{"formula": "ZnAlON", "sg": "Pca21", "xc": "r2SCAN meta-GGA", "calculated Eg [eV]": 2.7}
{"formula": "LiNO3", "sg": "R-3c", "xc": "r2SCAN meta-GGA", "calculated Eg [eV]": 3.7}
{"formula": "Hf(CN₂)₂ (hafnium carbodiimide)", "sg": "Pbcn", "xc": "r2SCAN meta-GGA", "calculated Eg [eV]": 3.1}
{"formula": "CuMnCr₄S₈", "sg": "F4̄3m", "xc": "r2SCAN meta-GGA", "calculated Eg [eV]": 0.0}
{"formula": "Sr₃SbBO₃", "sg": "P6₃/mmc", "xc": "r2SCAN meta-GGA", "calculated Eg [eV]": 2.6}
{"formula": "Bi2Cu4S5", "sg": "R-3m", "xc": "r2SCAN meta-GGA", "calculated Eg [eV]": 0.0}
{"formula": "Ba₅SrTe₆", "sg": "C2/m", "xc": "r2SCAN+rVV10", "calculated Eg [eV]": 1.9}
{"formula": "AuIrS2", "sg": "R-3m", "xc": "r2SCAN meta-GGA", "calculated Eg [eV]": 1.3}
{"formula": "PtB2S4O16", "sg": "P-1", "xc": "r2SCAN+rVV10", "calculated Eg [eV]": 2.9}
{"formula": "huntite-type yttrium gallium borate", "sg": "R32", "xc": "r2SCAN meta-GGA", "calculated Eg [eV]": 5.5}
{"formula": "CaCN2", "sg": "R-3m", "xc": "r2SCAN meta-GGA", "calculated Eg [eV]": 4.0}
{"formula": "CoVO3", "sg": "P-1", "xc": "r2SCAN+U", "calculated Eg [eV]": 1.4}
{"formula": "rocksalt silver chloride", "experimental value": "band gap = 3.2 eV (indirect)", "xc": "r2SCAN meta-GGA", "calculated Eg [eV]": 1.5}
{"formula": "Ba3Sc2MoO9", "sg": "P-3m1", "xc": "r2SCAN meta-GGA", "calculated Eg [eV]": 2.2}
{"formula": "rocksalt yttrium monosulfide", "sg": "Fm3̄m", "experimental value": "band gap = 0 eV (a metal, no gap)", "xc": "r2SCAN meta-GGA", "calculated Eg [eV]": 0.0}
{"formula": "monoclinic double perovskite La₂MgHfO₆", "xc": "r2SCAN meta-GGA", "calculated Eg [eV]": 5.0}
{"formula": "KCeSe₄", "sg": "P4/nbm", "experimental value": "band gap = 1.59 eV", "xc": "r2SCAN+rVV10", "calculated Eg [eV]": 0.7}
{"formula": "Sr3MgSiN4", "sg": "Pnna", "xc": "r2SCAN meta-GGA", "calculated Eg [eV]": 2.0}
{"formula": "MnP₄O₁₁", "sg": "P2₁/c", "xc": "r2SCAN+U", "calculated Eg [eV]": 4.2}
{"formula": "HgGeS", "sg": "Pmmn", "xc": "r2SCAN+rVV10", "calculated Eg [eV]": 0.0}
{"formula": "Rh(SO₄)F", "sg": "P1̄", "xc": "r2SCAN meta-GGA", "calculated Eg [eV]": 1.6}
{"formula": "Ta₃SBr₇", "sg": "Cm", "xc": "r2SCAN+rVV10", "calculated Eg [eV]": 1.0}
{"formula": "TaI2Cl2", "sg": "Immm", "xc": "r2SCAN+rVV10", "calculated Eg [eV]": 1.4}
{"formula": "AgHg₂InS₄", "sg": "Cm", "xc": "r2SCAN+rVV10", "calculated Eg [eV]": 0.0}